Simulation summary

Q: What does vdW-DF2 give for VAu2 [Cmcm]?
A: The density of states within about 0.4 eV of the Fermi level is 0.962 states/eV per atom, the spin polarisation near the Fermi level is 63.83 % and the largest spin moment on one atom is 1.890 μB.

Q: What does r²SCAN+rVV10 give for a neutral aluminum vacancy (V_Al) (11-fold site) in Ag2 Al8 Cu3 [#65] (26 atoms/cell)?
A: The density of states within about 0.4 eV of the Fermi level is 0.257 states/eV per atom.

Task: estimate the PBEsol result for neutral yttrium on the niobium site (Y_Nb) in C3 Nb2 Y2 [#2] (35 atoms/cell).
Answer: density of states within about 0.4 eV of the Fermi level 0.474 states/eV per atom

Task: estimate the r²SCAN+SOC result for Bi1 Pd14 Pt1 [#38].
Answer: density of states within about 0.4 eV of the Fermi level 1.422 states/eV per atom

Q: What does HSE06 give for Cu1 Y3 [#123]?
A: The density of states within about 0.4 eV of the Fermi level is 1.034 states/eV per atom.

Q: What does HSE06 give for a neutral platinum vacancy (V_Pt) (site 2 of 3) in Ba1 Pt3 [#12] (36 atoms/cell)?
A: The density of states within about 0.4 eV of the Fermi level is 0.414 states/eV per atom.

Task: estimate the r²SCAN result for an aluminum-for-arsenic substitution (Al_As) in Ag3 As1 O4 [#218] (1/4 substitution).
Answer: density of states within about 0.4 eV of the Fermi level 0.386 states/eV per atom

Task: estimate the r²SCAN result for ZrRh2 [Pnma].
Answer: density of states within about 0.4 eV of the Fermi level 0.655 states/eV per atom

Task: estimate the r²SCAN+SOC result for Pd1 Ru3 Si3 Zr2 [#38].
Answer: density of states within about 0.4 eV of the Fermi level 0.548 states/eV per atom

Q: What does r²SCAN give for Ni5AgIn9 [P31m]?
A: The density of states within about 0.4 eV of the Fermi level is 0.299 states/eV per atom.

Q: What does TM give for Zr13Re2Te12 [P1] (close pair)?
A: The density of states within about 0.4 eV of the Fermi level is 0.622 states/eV per atom.

Task: estimate the rev-vdW-DF2 result for a neutral Sr vacancy in SrSi2 [R-3m] (24-atom cell).
Answer: density of states within about 0.4 eV of the Fermi level 0.215 states/eV per atom

Q: What does r²SCAN+SOC give for the neutral silicon self-interstitial (Si_i) in Ge3 Si1 Sn3 [#44] (28 atoms/cell)?
A: The density of states within about 0.4 eV of the Fermi level is 0.170 states/eV per atom.

Task: estimate the HSE06 result for In3AsSb2 [P1].
Answer: density of states within about 0.4 eV of the Fermi level 0.320 states/eV per atom

Q: What does HSE06 give for a neutral palladium vacancy (V_Pd) (site 3 of 5) in Nb1 Pd14 Zn1 [#123] (32 atoms/cell)?
A: The density of states within about 0.4 eV of the Fermi level is 0.626 states/eV per atom.

Q: What does r²SCAN+SOC give for a neutral interstitial boron atom (B_i) in Ge1 La2 Rh1 [#38] (24 atoms/cell)?
A: The density of states within about 0.4 eV of the Fermi level is 0.674 states/eV per atom.

Q: What does SCAN give for an indium-for-rhodium substitution (In_Rh) in Rh1 Ti2 [#139] (20% In doping)?
A: The density of states within about 0.4 eV of the Fermi level is 0.621 states/eV per atom.

Q: What does rVV10 give for B3N2As [R32]?
A: The density of states within about 0.4 eV of the Fermi level is 0.006 states/eV per atom, the shear modulus (Hill average) is 35.61 GPa, the Young's modulus (Hill average) is 88.53 GPa, the elastic constant C11 is 316.4 GPa, the elastic constant C12 is 43.18 GPa and the elastic constant C13 is 8.95 GPa.

Task: estimate the LDA result for Hf1 S2 Ti1 [#44].
Answer: density of states within about 0.4 eV of the Fermi level 0.253 states/eV per atom

Task: estimate the LDA result for a silver-for-magnesium substitution (Ag_Mg) in C1 Hf2 Mg1 [#194] (1/8 substitution).
Answer: density of states within about 0.4 eV of the Fermi level 0.669 states/eV per atom

Task: estimate the PBEsol result for TiAg3Zn12 [P4/mmm].
Answer: density of states within about 0.4 eV of the Fermi level 0.301 states/eV per atom

Task: estimate the r²SCAN result for a silicon-for-carbon substitution (Si_C) in C1 Hf1 N2 Zr2 [#139] (1/5 substitution).
Answer: density of states within about 0.4 eV of the Fermi level 0.265 states/eV per atom

Task: estimate the r²SCAN result for a neutral V-on-Al antisite (next to 7 Fe and 7 V) in V3Fe3Al2 [R3m] (32-atom cell) (remark: doubtful).
Answer: density of states within about 0.4 eV of the Fermi level 0.442 states/eV per atom, spin polarisation near the Fermi level -30.26 %, net spin moment of the cell 10.02 μB and largest spin moment on one atom 1.712 μB

Task: estimate the PBEsol result for a platinum-for-niobium substitution (Pt_Nb) in cubic Laves phase NbCr2 (1/8 substitution).
Answer: density of states within about 0.4 eV of the Fermi level 1.074 states/eV per atom